1. amorphous In-Ga oxide (In:Ga = 3:1), O atom (bonded to 3 In and 1 Ga; 2.82 Å from the defect) at interstitial H (charge -1; as a hydroxyl; nearest metals In at 2.5 Å, In at 2.5 Å, In at 2.8 Å, In at 3.0 Å and In at 3.1 Å): r2SCAN (remark: such values missed their lab check; a learned potential made the glass; it may ionize in a larger cell; metals trap two of the electrons, and in HSE06 such forms are almost never as stable as charge +1; includes a lasting rearrangement of the glass) ¹⁷O quadrupolar coupling constant C_Q -2.70 MHz, asymmetry parameter η of the electric field gradient tensor 0.69
2. amorphous oxide with a metal composition of In:Ga:Zn = 5:1:3, O atom (bonded to 4 In; 3.57 Å from the defect) at interstitial H (charge +1; as a hydroxyl; nearest metals Zn at 2.3 Å, Zn at 2.6 Å, In at 2.6 Å, In at 2.6 Å and Ga at 2.8 Å): r2SCAN (remark: such values missed their lab check; a learned potential made the glass; the sign means little, as η is near 1) ¹⁷O quadrupolar coupling constant C_Q 2.49 MHz, asymmetry parameter η of the electric field gradient tensor 0.93
3. a-InGaZnO$_{4}$ obtained at a quenching rate of 3 K ps⁻¹, O atom (bonded to 2 In and 2 Zn; 3.62 Å from the defect) at an O vacancy (charge 0; the missing O was bonded to 3 In; nearest metals In at 1.7 Å, In at 2.1 Å, In at 2.4 Å, Ga at 2.9 Å and Ga at 3.5 Å): HSE06 on r²SCAN geometries (remark: such values missed their lab check; a learned potential made the glass; the sign means little, as η is near 1) ¹⁷O quadrupolar coupling constant C_Q 2.78 MHz
4. amorphous In-Ga-Zn oxide (In:Ga:Zn = 1:2:1), O atom (bonded to 1 In and 2 Ga; 2.68 Å from the defect) at interstitial H (charge +1; as a hydroxyl; nearest metals Zn at 2.4 Å, In at 2.6 Å, In at 2.6 Å, Ga at 2.9 Å and Ga at 3.0 Å): HSE06 on r²SCAN geometries (remark: such values missed their lab check; a learned potential made the glass) ¹⁷O quadrupolar coupling constant C_Q 5.73 MHz
5. amorphous In-Ga-Zn oxide (In:Ga:Zn = 4:1:1), O atom (bonded to 4 In; 3.92 Å from the defect) at an O vacancy holding one H (charge -1; as H on metal; the missing O was bonded to 4 In; nearest metals Ga at 1.7 Å, In at 1.7 Å, In at 1.8 Å, In at 3.2 Å and Zn at 3.6 Å): HSE06 on r²SCAN geometries (remark: such values missed their lab check; a learned potential made the glass; it may ionize in a larger cell; metals trap two of the electrons, and in HSE06 such forms are almost never as stable as charge +1) ¹⁷O quadrupolar coupling constant C_Q -2.59 MHz
6. amorphous In-Zn-O with In:Zn = 1:5, O atom (bonded to 1 In and 3 Zn; 3.65 Å from the defect) at an O vacancy (charge 0; the missing O was bonded to 4 Zn; nearest metals Zn at 1.7 Å, Zn at 1.9 Å, Zn at 2.1 Å, Zn at 2.8 Å and Zn at 2.9 Å): r2SCAN (remark: such values missed their lab check; a learned potential made the glass; it may ionize in a larger cell) ¹⁷O quadrupolar coupling constant C_Q 4.07 MHz, asymmetry parameter η of the electric field gradient tensor 0.46
7. amorphous Ga-Zn oxide (Ga:Zn = 1:5), O atom (bonded to 4 Zn; 2.89 Å from the defect) at an O vacancy holding one H (charge -1; as H on metal; the missing O was bonded to 4 Zn; nearest metals Zn at 1.7 Å, Zn at 2.1 Å, Zn at 2.2 Å, Zn at 2.7 Å and Ga at 3.1 Å): r2SCAN (remark: such values missed their lab check; a learned potential made the glass; it may ionize in a larger cell; metals trap two of the electrons, and in HSE06 such forms are almost never as stable as charge +1) ¹⁷O quadrupolar coupling constant C_Q 2.63 MHz, asymmetry parameter η of the electric field gradient tensor 0.60
8. amorphous oxide with a metal composition of In:Ga:Zn = 1:3:2, O atom (bonded to 2 In and 1 Zn; 3.63 Å from the defect) at an O vacancy (charge +2; the missing O was bonded to 1 In, 1 Ga and 1 Zn; nearest metals Zn at 2.4 Å, In at 2.9 Å, Ga at 3.2 Å, Ga at 3.3 Å and Ga at 3.4 Å): LAK on r²SCAN geometries (remark: such values missed their lab check; a learned potential made the glass) ¹⁷O quadrupolar coupling constant C_Q 4.55 MHz
9. amorphous oxide with a metal composition of In:Ga:Zn = 10:1:1, O atom (bonded to 4 In; 3.15 Å from the defect) at an O vacancy (charge 0; the missing O was bonded to 3 In; nearest metals In at 1.8 Å, In at 1.8 Å, In at 3.0 Å, In at 3.2 Å and In at 3.5 Å): HSE06 on r²SCAN geometries (remark: such values missed their lab check; a learned potential made the glass) ¹⁷O quadrupolar coupling constant C_Q 3.46 MHz
10. amorphous In-Ga-Zn oxide (In:Ga:Zn = 1:1:2), O atom (bonded to 2 In and 1 Zn; 3.97 Å from the defect) at interstitial H (charge +1; as a hydroxyl; nearest metals Ga at 2.3 Å, Zn at 2.4 Å, Ga at 2.7 Å, Zn at 2.9 Å and Ga at 3.6 Å): HSE06 on r²SCAN geometries (remark: such values missed their lab check; a learned potential made the glass) ¹⁷O quadrupolar coupling constant C_Q 6.18 MHz
11. amorphous oxide with a metal composition of In:Ga:Zn = 4:2:3, O atom (bonded to 2 In, 1 Ga and 1 Zn; to 2 In and 1 Zn without the defect; 3.08 Å from the defect) at an O vacancy (charge +2; the missing O was bonded to 4 In; nearest metals In at 2.3 Å, In at 2.3 Å, In at 2.6 Å, In at 2.6 Å and In at 3.3 Å): HSE06 on r²SCAN geometries (remark: such values missed their lab check; a learned potential made the glass) ¹⁷O quadrupolar coupling constant C_Q 2.26 MHz
12. amorphous oxide with a metal composition of In:Ga:Zn = 1:1:4, O atom (of a hydroxyl; neighbours Ga at 1.92 Å (which has 4 O), Zn at 2.09 Å (4 O), Zn at 2.14 Å (4 O); H at 1.004 Å; 1.0 Å from the defect) at interstitial H (charge +1; as a hydroxyl; nearest metals Ga at 2.5 Å, Zn at 2.5 Å, Zn at 2.5 Å, Zn at 2.6 Å and Zn at 2.9 Å): HSE06 on r²SCAN geometries (remark: such values missed their lab check; a learned potential made the glass) ¹⁷O quadrupolar coupling constant C_Q -4.48 MHz, asymmetry parameter η of the electric field gradient tensor 0.28